Computed values

According to PET-MAD-S 1.6 (machine-learned potential), Au2ClI (space group P3m1) has a frequency of the lowest Γ-point optical mode (negative values denote imaginary frequencies) of -74.25 cm-1.
According to DFT (PBEsol), ordered HgSe₀.₅Te₀.₅ (space group P4̄m2, No. 115) has a frequency of the lowest Γ-point optical mode (negative values denote imaginary frequencies) of 19.33 cm-1.
According to PET-OMat-S (machine-learned potential), HfGe₄SiN₈ (space group C2/m, No. 12) has a frequency of the lowest Γ-point optical mode (negative values denote imaginary frequencies) of 80.16 cm-1.
At the MACE-MPA-0 (machine-learned potential) level, VBiLi₂O₆ (space group P4/m, No. 83) shows a frequency of the lowest Γ-point optical mode (negative values denote imaginary frequencies) of -469.7 cm-1.
According to SevenNet-0 (machine-learned potential), LuAlLa₂O₆ (space group P3m1, No. 156) has a frequency of the lowest Γ-point optical mode (negative values denote imaginary frequencies) of -137.4 cm-1.
According to PET-OMat-S (machine-learned potential), Al₅Sb₄Bi (space group R3m, No. 160) has a frequency of the lowest Γ-point optical mode (negative values denote imaginary frequencies) of 31.75 cm-1.
At the MACE-MPA-0 (machine-learned potential) level, VCoSi₂ (space group P2₁, No. 4) shows a frequency of the lowest Γ-point optical mode (negative values denote imaginary frequencies) of 147.8 cm-1.
According to DFT (r2SCAN), YbSi (space group Cmcm, No. 63) (+1.6% strain along the [100] axis, no transverse cell relaxation) has a frequency of the lowest Γ-point optical mode (negative values denote imaginary frequencies) of 82.71 cm-1.
At the DFT-LDA level, Ga3Pb2S2 (space group R-3m) shows a frequency of the lowest Γ-point optical mode (negative values denote imaginary frequencies) of -79.17 cm-1.
According to PET-OMAD-S (machine-learned potential), InCsS₂ (space group I4̄2d, No. 122) has a frequency of the lowest Γ-point optical mode (negative values denote imaginary frequencies) of 42.22 cm-1.
At the DFT (PBE) level, CdLi₂SiS₄ (space group I4̄, No. 82) (-3% strain along the [001] axis, no transverse cell relaxation) shows a frequency of the lowest Γ-point optical mode (negative values denote imaginary frequencies) of 86.15 cm-1 and a mean high-frequency relative permittivity of 4.670.
At the MACE-MPA-0 (machine-learned potential) level, ordered In₀.₆Ga₀.₄ (space group C2/m, No. 12) (remark: doubtful) shows a frequency of the lowest Γ-point optical mode (negative values denote imaginary frequencies) of 28.78 cm-1.
At the EAM (force field) level, Pt₂CoFe (space group I4̄m2, No. 119) shows a frequency of the lowest Γ-point optical mode (negative values denote imaginary frequencies) of 125.1 cm-1.
According to MACE-MPA-0 (machine-learned potential), In₂ZnGeO₆ (space group P6̄m2, No. 187) has a frequency of the lowest Γ-point optical mode (negative values denote imaginary frequencies) of 59.18 cm-1.
According to DFT-LDA, SnO (space group Pmn21) (+2.4% biaxial strain in the (010) plane, other dimensions held) has a frequency of the lowest Γ-point optical mode (negative values denote imaginary frequencies) of 99.52 cm-1.
At the Tersoff (force field) level, hexagonal-diamond germanium (3 GPa) shows a frequency of the lowest Γ-point optical mode (negative values denote imaginary frequencies) of 111.7 cm-1.